First-principles data

amorphous hydrogenated silicon carbide (a-SiC:H) containing 42 at.% hydrogen (Si₄₀C₄₄H₆₀ model), one CO molecule, one amorphous cell, at the diffusion path's bottleneck, nearest atom 1.23 Å from its center in the gas-free matrix, minimum penetrant–matrix distance C–H 1.87 Å by r²SCAN on r²SCAN+rVV10 geometries (remark: not checked against measurements; the glass is a bond-switching model; for the intact gas, which may also react with the glass) => ETS − E_gas for permeation (TS: highest point of the easiest path through the glass, gas: free-gas reference state) 1.10 eV, bottleneck energy of the easiest diffusion path through the glass, relative to the most stable site 1.09 eV